Simulation summary

- tetragonal FePd (iron palladium) (space group I41/amd), +1% isotropic strain within the (001) plane: HSE06 average DOS within approximately ±0.2 eV of the Fermi level 0.606 states/eV per atom, spin polarization P close to the Fermi level -62.29 %, maximum local spin moment 3.513 μ_B, strain-induced change in total energy 1.063 meV atom⁻¹, mean in-plane stress σ∥ (positive = tensile) 1.389 GPa; vs measured: unstrained FePd (CuAuI type, P4/mmm): ordered moment 2.85 μB (for Fe)
- hexagonal MgCuP (space group P63mc): SevenNet-l3i5 (machine-learned potential) modulus of rigidity (Hill average) 31.37 GPa, aggregate Young's modulus Y (VRH) 84.27 GPa, elastic tensor component C11 167.6 GPa, elastic tensor component C12 106.3 GPa, elastic tensor component C13 64.50 GPa, elastic tensor component C33 84.34 GPa
- cubic IrRhZnSi (space group F-43m): PET-MAD-S 1.6 (machine-learned potential) ΔHf -0.63 eV per atom
- Eu10MgCd (space group I4/mmm): r2SCAN average DOS within approximately ±0.4 eV of the Fermi level 2.429 states/eV per atom, spin polarization P close to the Fermi level 65.13 %, modulus of rigidity (Hill average) 11.13 GPa, aggregate Young's modulus Y (VRH) 26.94 GPa, elastic tensor component C11 28.82 GPa, elastic tensor component C12 8.40 GPa
- α-Ti (space group P63/mmc): HSE06 (remark: without LO-TO splitting) maximum zone-center phonon frequency (no LO-TO splitting) 176 1/cm
- hexagonal Na2HfF6 (sodium hexafluorohafnate(IV)) (space group P-62m): BLYP (remark: doubtful) direction-averaged hole mass mh (harmonic mean) 6.260 m_0
- tetragonal Ta3Mo5 (space group P4/mmm): HSE12s+SOC average volume per atom 16.2 A^3/atom
- hexagonal Rh6ZnGaSn4 (space group P6/mmm): MACE-MPA-0 (machine-learned potential) bulk modulus B 113 GPa
- monoclinic Li2MoOF5 (space group Cm): revPBE0 net magnetization 0.11 Bohr magnetons per atom
- cubic AuSnBi (space group F-43m): SCAN average band velocity magnitude at EF 7.446 10⁵ m/s
- InSn (space group P4/mmm): WC average DOS within approximately ±0.2 eV of the Fermi level 0.575 states/eV per atom, ħω_p (directional average) 9.526 eV, in-plane Drude plasma frequency 9.946 eV, unscreened plasma frequency along c 8.625 eV, (ρλ)_avg over directions 7.578 10⁻¹⁶ Ω m², in-plane ρ0 × λ (⊥ c) 7.063 10⁻¹⁶ Ω m²
- trigonal CdAs2O6 (cadmium metaarsenate) (space group P-31m): HSE06 theoretical lowest direct bandgap 4.607 eV
- rhombohedral Mg2Pb3S3Se2 (space group R-3m): r2SCAN lowest q = 0 optical phonon frequency ν_opt (minus sign if imaginary) 34.15 1/cm, orientation-averaged phonon thermal conductivity at 300 K 1.021 W/m·K, 300 K lattice thermal conductivity (LTC) transverse to the c axis 1.031 W/m·K, κL along the c axis at 300 K 1.002 W/m·K, average κL at 300 K (isotopically pure) 1.023 W/m·K
- monoclinic SeS2 (selenium disulphide) (space group C2), +0.5% [010] uniaxial strain: MACE-MPA-0+D3(BJ) (machine-learned potential) (remark: doubtful: it relaxed to a cell whose proportions differ from the given one's by over 8%) average volume per atom 27.3 A^3/atom
- tetragonal MgBePb2As4 (space group I-4): LDA average volume per atom 25.0 A^3/atom
- cubic PdGaSn (space group F-43m): HSE06 elastic tensor component C44 27.60 GPa, isotropic Poisson ratio (VRH) 0.377, longitudinal acoustic velocity (polycrystalline average) 3.894 km/s, transverse acoustic velocity vT in polycrystalline form 1.732 km/s, Debye temperature derived from elastic moduli 214.3 K